Computed values

Task: estimate the HSE06 hybrid DFT result for Al2NP (P3m1, #156) (remark: doubtful).
Answer: hole effective mass (harmonic mean over directions) 0.395 m_0

Task: estimate the DFT (PBEsol) result for Hf5Cu (P4/mmm, #123) (remark: without LO-TO splitting).
Answer: ω_max(Γ) 152 cm⁻¹

Q: What does PET-MAD-S 1.6 (machine-learned potential) give for SrPb2Se3 (P-3m1, #164)?
A: The ΔH_f is -1.25 eV atom⁻¹.

Q: What does r2SCAN meta-GGA give for Ca2ZrPbO6 (R3, #146)?
A: The average high-frequency dielectric constant is 4.541, the n_∞ (orientational average) is 2.131 and the birefringence Δn (n_e − n_o) is -0.034.

Q: What does SevenNet-0 (machine-learned potential) give for LaHgAsO (P4/nmm, #129)?
A: The atomic volume is 22.0 Å^3/atom.

Task: estimate the HSE06 hybrid DFT result for delta-AuSn (-1% uniaxial strain parallel to [0001]) (remark: without LO-TO splitting).
Answer: ω_max(Γ) 162 cm⁻¹

Task: estimate the r²SCAN+rVV10 result for In2ZrF6 (P-3m1).
Answer: lattice constant a 6.101 Å, cell parameter along the c axis 4.894 Å, volumetric mass density 4.577 g/cc, mean nearest-neighbour distance 2.120 Å, minimum first-shell coordination distance d_min of In 2.473 Å and maximum distance from In to its first-shell neighbors 2.473 Å

Q: What does OFR2 give for LuNiAs (P6_3/mmc, #194)?
A: The ΔH_f is -1.04 eV atom⁻¹.

Task: estimate the DFT-LDA result for ScHfAl4 (F-43m, #216).
Answer: calculated bandgap energy 0.00 eV

Q: What does rSCAN give for Hf2NbAs (P4/mmm) (remark: doubtful: it includes the strain energy of another functional's geometry)?
A: The ΔH_f is -0.53 eV atom⁻¹.

Q: What does HISS give for ordered Hg0.5Zn0.5Se (Pmn2_1, #31)?
A: The calculated bandgap energy is 1.21 eV.

Task: estimate the evGW@r²SCAN result for β-BaZrF6 (+3% biaxial strain in (001), no Poisson relaxation).
Answer: calculated bandgap energy 11.68 eV

Q: What does DFT (PBEsol) give for Na2BaP2 (I4/mmm, #139)?
A: The VRH shear modulus G is 27.34 GPa, the E_Hill is 66.25 GPa, the elastic tensor component C11 is 83.44 GPa, the elastic tensor component C12 is 20.14 GPa, the elastic tensor component C13 is 18.77 GPa and the elastic tensor component C33 is 64.77 GPa.

Q: What does r2SCAN meta-GGA give for K3Ag3Sb2 (R-3m)?
A: The atomic volume is 31.1 Å^3/atom.

Task: estimate the rMS-RPBEl result for Ti3Co2Cu (P4/mmm, #123).
Answer: DOS within ~0.2 eV of E_F 0.696 states/eV per atom, DOS spin polarization near E_F 33.30 % and largest single-site spin moment (m_max) 1.322 μ_B

Q: What does TASK give for YGaF6 (Fm-3m, #225) (remark: doubtful)?
A: The conduction-band effective mass is 0.73 m_0.